Calculated properties

At the PBE0-D3(BJ) level, gaseous GeMe3(OPh) shows a dipole moment of 2.27 D, a HOMO energy of -6.44 eV, a calculated HOMO-LUMO gap of 6.11 eV, a zero-point energy of 538.4 kJ/mol, a standard entropy at 298 K of 481 J/(mol K) and a harmonic wavenumber of the strongest infrared band of 1297 cm-1. At the B2GP-PLYP-D3(BJ)//ωB97X-D3(BJ) level, Cl⁺ fragment ion production via e⁻ + AlCl2(NH2) → AlCl(NH2) + Cl⁺ + 2e⁻ in the gas phase (remark: not checked against measurements) shows a thermochemical threshold energy at 0 K of 17.92 eV. At the HSE06 on r²SCAN+rVV10 geometries level, antipolar orthorhombic (Pbca) Hf0.5Zr0.5O2 doped with 25 cat.% Ge (stress-free, one quasi-random Hf12Zr12Ge8O64 cell) (remark: not checked against measurements) shows a calculated band gap (counting any defect levels) of 4.81 eV. According to transition-state theory on ωB97M-V//r²SCAN+rVV10, tetrakis(dimethylamido)hafnium adsorbed on a-Si3N4 (F: 4.3 nm⁻², NH: 4.3 nm⁻²) (1.16 nm² cell, gas at 10 Pa) (remark: not checked against measurements; one patch of a glass that a learned potential made; the slab has a lower form) has a log10 of the equilibrium fractional coverage by the intact molecule, ignoring reactions (250 °C) of -4.5. According to transition-state theory on RPBE with PBEsol's prefactor, a single adatom of Ru on Cu(100) with one quarter of its top-layer sites taken by Mo (remark: not checked against measurements; the added element's arrangement is assumed; the prefactor is assumed, and may be tenfold off) has a rate per path of exchange with a surface atom (25 °C) of 3.0 s⁻¹, a rate per path of exchange with a surface atom (100 °C) of 940 s⁻¹, a rate per path of exchange with a surface atom (250 °C) of 660000 s⁻¹ and a rate per path of exchange with a surface atom (400 °C) of 2.5e+07 s⁻¹. At the PBEsol on r²SCAN+rVV10 geometries level, a free-standing (010) slab of polar orthorhombic (Pca21) ZrO2 with 6 cation layers (polar axis c, bare) (remark: not checked against measurements) shows a surface energy (mean of both faces) of 1.71 J/m2, an energy relative to the bulk monoclinic (P21/c) phase of 529.0 meV per cation, an energy of the crystal that it was cut from relative to the bulk monoclinic (P21/c) phase of 52.3 meV per cation and a magnitude of the difference between its faces' vacuum levels of 0.00 eV. According to ωB97X-D3(BJ), gaseous TeOF4⁻ (doublet, anion of: tetrafluorooxotellurium) has a Hirshfeld charge on the Te atom of 0.67 e, a Hirshfeld charge on the O atom of -0.48 e, a Hirshfeld charge on each F atom of -0.30 e, a Hirshfeld spin population on the Te atom of 0.39, a Hirshfeld spin population on the O atom of 0.06 and a Hirshfeld spin population on each F atom of 0.14. At the CCSD(T)//ωB97X-D3(BJ) level, the gas-phase dissociative ionization e⁻ + RuO2(OH) → RuO(OH) + O⁺ + 2 e⁻ (remark: not checked against measurements; a large triples correction; a ground state's spin is unsure) shows a thermochemical threshold energy at 0 K of 18.36 eV. According to PBEsol ΔSCF on r²SCAN+rVV10 geometries, a surface W atom (bonded to 10 W, and to Cl and Si of the adsorbate; 0.1 Å above the adsorbate-free surface's top heavy atom; one of 5 alike) beside reacted Si2Cl6 (split into ClSi (on W), Cl2Si (on W) and 3 × Cl (on W)) on clean (110) surface of tungsten (coverage 0.88 per nm²) (remark: its lab check passed, but had no case like this; other products may be lower) has a core-level W 4f7/2 binding energy (from the Fermi level, calibrated to one measured line) of 31.33 eV and a core-level W 4f7/2 binding-energy shift (relative to the substrate's own line) of -0.06 eV. According to DD-r²SCAN, an interstitial carbon atom paired with a substitutional indium atom in diamond cubic silicon [Fd-3m] (in its lowest form at each charge) has a relaxation volume (charge -1, Fermi level at the valence band top) of 18.1 Å³, a relaxation volume (charge -1, Fermi level at the conduction band bottom) of 20.8 Å³, a slope of the formation energy with tensile biaxial strain in the (001) plane (charge -1, Fermi level at the valence band top, minimum over orientations) of -231 meV/%, a slope of the formation energy with tensile biaxial strain in the (001) plane (charge -1, Fermi level at the valence band top, maximum over orientations) of 37 meV/%, a slope of the formation energy with tensile strain under uniaxial stress along [110] (charge -1, Fermi level at the valence band top, minimum over orientations) of -152 meV/% and a slope of the formation energy with tensile strain under uniaxial stress along [110] (charge -1, Fermi level at the valence band top, maximum over orientations) of 75 meV/%. According to r²SCAN+rVV10, α-PbO2-type TiO2 with 2 Y for Ti and 1 W for Ti in 8 formula units (lowest arrangement found, stress-free) (remark: this method missed its lab check; the α-PbO2-type cell is partly reconstructed; these methods wrongly put other TiO2 phases below rutile; the α-PbO2-type cell's phonons weren't tested) has an energy relative to the rutile phase of -233.0 meV per formula unit. According to r²SCAN ΔSCF, a Hf atom (bonded to 6 O at 2.06 to 2.33 Å and 1 N at 2.44 Å; 3.4 Å from the defect's centre; 3.4 Å into the amorphous HfO2 from the electrode's outer plane) at C on O's site (in the electrode's outer plane) in a stack of TiN(001)–amorphous HfO2–TiN(001) junction with O added at an areal density of 5.2 nm⁻² (remark: atoms' shifts narrowly missed their lab check; one small model of the interface; the stack has a lower, rebuilt form; includes a wider rearrangement of the stack; atoms move off their sites; the oxide's binding energies are probably too high) has a difference of the Hf 4f binding energy from that of gaseous HfF4 (the solid's counted from the Fermi level, and the gas's from the vacuum level) of -8.27 eV. According to dielectric-dependent range-separated hybrid r²SCAN, an adatom of Bi on free-standing monolayer 1T-SnS2 (remark: a further charge may be stable) has a most stable charge with Fermi level in mid gap of 1 e, a highest stable charge of 2 e and a lowest stable charge of -1 e. According to r²SCAN-D4//ωB97X-D3(BJ), the gas-phase ligand-exchange reaction NbBr5 + AlI3 → NbBr4I + AlBrI2 (remark: not checked against measurements) has a reaction enthalpy at 298 K of -1.0 kJ/mol. According to r²SCAN-D4/SMD//B3LYP-D4, the aqueous cleavage of the Ti-O bond of Ti(OH)3-OSi(OH)3 (a cluster model of a silicate of Ti) by acid hydrolysis with H3O⁺ (3 further explicit waters, etchant at 1 mol/L, hydrolysis) (remark: this method missed its lab check; the metal has fewer neighbors than in many solids, so may react far more easily than its film; the metal may hold too few waters; ωB97M-V's barriers on metals are below measured ones; forms with a further bridge, which can be much lower, were left out) has a Gibbs energy barrier at 25 °C (largest rise from the reactants or any minimum reached first) of 31.7 kJ/mol and a log10 of the Eyring rate per bond in s⁻¹ (25 °C, 1 mol/L of etchant) of 7.2. According to HSE06, a tungsten substitutional on silicon in 4H-silicon carbide (4H polytype, charge 0, spin 1, on the quasi-cubic site of Si, about C3v symmetry, nucleus: C with 4 Si at 1.88 to 1.89 Å, 4.34 Å from the atom with the most spin, mean of 6 alike) has a principal ¹³C hyperfine value (smallest in size) of 1.73 MHz, a principal ¹³C hyperfine value (middle in size) of 1.85 MHz, a principal ¹³C hyperfine value (largest in size) of 2.79 MHz and a core-polarization part of the isotropic ¹³C hyperfine coupling of -0.13 MHz.